{"compound": "AlScBr6", "space_group": "Fm-3m", "system": "lattice parameters set to ScGaBr6 values", "method": "r2SCAN", "remark": "doubtful", "reciprocal of the direction-averaged inverse hole effective mass [m_e]": 1.069}
{"compound": "cobalt antimonate", "space_group": "P-31m", "method": "N12", "remark": "doubtful", "reciprocal of the direction-averaged inverse hole effective mass [m_e]": 7.772}
{"compound": "C7H8As2O2", "space_group": "Cc", "method": "HSE06+D3", "remark": "doubtful", "reciprocal of the direction-averaged inverse hole effective mass [m_e]": 2.900}
{"compound": "W2GaNaO8", "space_group": "P-3m1", "method": "MS0", "remark": "doubtful", "reciprocal of the direction-averaged inverse hole effective mass [m_e]": 2.694}
{"compound": "Al2Ga2NP3", "space_group": "P3m1", "system": "-1.5% [0001] uniaxial strain", "method": "PBEsol", "remark": "doubtful: the gap is so narrow that the bands may be inverted", "reciprocal of the direction-averaged inverse hole effective mass [m_e]": 0.321}
{"compound": "RhLuH6", "space_group": "R-3m", "method": "TPSS", "reciprocal of the direction-averaged inverse hole effective mass [m_e]": 0.215}
{"compound": "15R-SiC", "space_group": "R3m", "system": "+1.6% uniaxial strain along [1-100], other dimensions held", "method": "r2SCAN", "reciprocal of the direction-averaged inverse hole effective mass [m_e]": 0.563, "strain energy [meV/atom]": 4.188, "uniaxial stress (tension positive) [GPa]": 8.145, "expt.": "unstrained SiC (alpha, wurtzite, P63mc): hole mass 1 m_e (300 K)"}
{"compound": "Ge2H4O2SSe", "space_group": "Pc", "system": "under 2 GPa", "method": "GAM", "reciprocal of the direction-averaged inverse hole effective mass [m_e]": 1.085}
{"compound": "rock-salt zinc(II) oxide", "method": "HSE06", "remark": "doubtful", "reciprocal of the direction-averaged inverse hole effective mass [m_e]": 0.754, "expt.": "ZnO (wurtzite, P63mc): hole mass 0.6 m_e (298 K)"}
{"compound": "lead carbonate", "space_group": "Pmmn", "system": "lattice parameters set to BaCO3 values", "method": "HSE06", "remark": "doubtful", "reciprocal of the direction-averaged inverse hole effective mass [m_e]": 2.800}
{"compound": "SiP2O6F2", "space_group": "P-3", "system": "-0.75% (0001) biaxial strain", "method": "LDA", "remark": "doubtful", "reciprocal of the direction-averaged inverse hole effective mass [m_e]": 2.721}
{"compound": "scheelite-type calcium molybdate", "method": "LAK", "reciprocal of the direction-averaged inverse hole effective mass [m_e]": 2.147}
{"compound": "InYBi2O6", "space_group": "Pc", "system": "(001) in-plane biaxial strain of +2.4%, no out-of-plane cell relaxation", "method": "r2SCAN", "remark": "doubtful", "reciprocal of the direction-averaged inverse hole effective mass [m_e]": 2.154}
{"compound": "ordered Sn0.5Ge0.5S2", "space_group": "P-42c", "method": "HSE06", "remark": "doubtful", "reciprocal of the direction-averaged inverse hole effective mass [m_e]": 0.587}
{"compound": "trifluorophosphine", "space_group": "Ama2", "system": "-0.75% (100) biaxial strain", "method": "rev-vdW-DF2", "remark": "doubtful", "reciprocal of the direction-averaged inverse hole effective mass [m_e]": 6.207}
{"compound": "AlGa2In3P6", "space_group": "Pm", "method": "PBEsol+D3", "reciprocal of the direction-averaged inverse hole effective mass [m_e]": 0.211}